Calculations on electrons in β-ZrSi in Cmcm with HSE06 + spin-orbit coupling yield a maximum S²σ/τ at room temperature of 3.4 ×10¹⁰ W/(m K² s), a maximum S²σ/τ at 600 K of 13 ×10¹⁰ W/(m K² s) and a maximum S²σ/τ at 900 K of 28 ×10¹⁰ W/(m K² s).

Calculations on conduction electrons in Cu2O in #63 with r2SCAN + spin-orbit coupling (remark: The undoped crystal's own electrons and holes change the coefficient by 10 μV/K or more up to 10¹⁸ per cm³ at 600 K and up to 10¹⁹ at 900 K, and the second set's often at heavier doping and lower temperature too. Those values hang on the gap, and on giving electrons and holes the same relaxation time. r2SCAN usually makes a gap too narrow. HSE06 gives these bands a gap of 1.89 eV) yield a maximum S²σ/τ at room temperature of 6.6 ×10¹⁰ W/(m K² s), a maximum S²σ/τ at 600 K of 16 ×10¹⁰ W/(m K² s) and a maximum S²σ/τ at 900 K of 28 ×10¹⁰ W/(m K² s).

Calculations on electrons in SrTa2O6 in P4/mmm with HSE06 + spin-orbit coupling yield a maximum S²σ/τ at room temperature of 6.9 ×10¹⁰ W/(m K² s), a maximum S²σ/τ at 600 K of 20 ×10¹⁰ W/(m K² s) and a maximum S²σ/τ at 900 K of 34 ×10¹⁰ W/(m K² s).

With r2SCAN + spin-orbit coupling, we obtain for conduction electrons in eitelite Na2MgC2O6 a maximum S²σ/τ at room temperature of 4.7 ×10¹⁰ W/(m K² s), a maximum S²σ/τ at 600 K of 13 ×10¹⁰ W/(m K² s) and a maximum S²σ/τ at 900 K of 22 ×10¹⁰ W/(m K² s).